With TPSS, we obtain for a (110)-oriented Mg3BN3 surface (space group P4/mmm) (8.7 Å thick layer) an ionization potential of 3.78 eV.
Calculations on a (11-20)-oriented SrHOBr surface (space group P6_3mc) (8.3 Å thick layer) with DFT-HSE06 yield an ionization potential of 7.01 eV.
Calculations on a (11-20)-oriented RhKF6 surface (space group R-3m) (11.3 Å thick layer) with DFT-HSE06 (remark: doubtful: this k-mesh is coarse for a metal) yield an ionization potential of 9.75 eV.
With DFT-HSE06, we obtain for a (100)-oriented MgCs2I4 surface (space group I4/mmm) (8.7 Å thick layer) an ionization potential of 5.61 eV.
With HISS, we obtain for a (100)-oriented orthorhombic InAgSe2 surface (14.6 Å thick layer) an ionization potential of 6.45 eV.
Calculations on the (10-10) surface of β-SrCN2 (space group R-3m) (5.7 Å film) with DFT-HSE06 yield an ionization potential of 4.44 eV.
Calculations on the (11-20) surface of Ga3Al2P4Sb (space group R3m) (7.9 Å film) with DFT-HSE06 yield an ionization potential of 5.51 eV.
Calculations on the (100) surface of In5P2AsSb2 (space group Imm2) (8.7 Å film) with SG4 yield an ionization potential of 4.76 eV.